DFT results

Q: What does r²SCAN+rVV10 give for Cu3TlS2 (No. 12)?
A: The density is 7.25 g/cc, the formation energy with respect to competing phases is 8 meV/atom and the cohesive energy is 3.77 eV atom⁻¹.

Task: estimate the DFT-r2SCAN result for SrFe31 (Fm-3m).
Answer: G-modulus 42 GPa and E 115 GPa

Q: What does the study of a defect in HSE06 (with r²SCAN's lattice and size correction) give for Co_Si in Ca3Si2P4 (No. 14)?
A: The acceptor transition level of the defect above the valence band maximum (HSE06) is 0.31 eV and the deepest defect level from the nearest band edge (HSE06) is 0.33 eV.

Task: estimate the r²SCAN+rVV10 result for ReHg7Cu16Si8Te24S8 (No. 8).
Answer: largest local moment 0.38 μB, saturation magnetic polarisation Js 0.00 T, absolute DOS spin polarization at EF 0.00 % and energy of the lowest non-ferromagnetic order relative to the ferromagnetic state -4 meV per magnetic atom

Q: What does DFT-PBEsol give for Tl2PbBi (P4mm)?
A: The bulk modulus K is 37 GPa.

Task: estimate the DFT-r2SCAN result for Bi2Pt2O7 (Fd-3m).
Answer: formation energy per atom -0.98 eV atom⁻¹

Q: What does DFT-HSE06 give for Bi7Ni8CrY8 (No. 216)?
A: The theoretical band gap Eg is 0.00 eV.

Q: What does DFT-PBEsol give for the Ti5Si4(021) surface (No. 62)?
A: The vacuum work function is 4.13 eV.

Task: estimate the DFT-r2SCAN result for the PtZr2Si2(011) surface (No. 71).
Answer: vacuum work function 3.90 eV

Task: estimate the DFT-r2SCAN result for Ag6GeO8S (No. 141).
Answer: G-modulus 21 GPa and E 59 GPa

Task: estimate the DFT-r2SCAN result for the Ti3B4(001) surface (No. 71) (remark: on (001), next to Ti).
Answer: DFT-r2SCAN energy of side-by-side CH4 dissociation products -1.14 eV

Task: estimate the r²SCAN+rVV10 result for O_i in ordered Mg0.5Cd0.5Te (No. 115).
Answer: binding energy (BE) of one additional O atom 1.31 eV, lattice volume expansion due to a single oxygen interstitial 3.0 Å3 and Δμ_tot of the cell upon incorporation of a single O atom 0.00 μB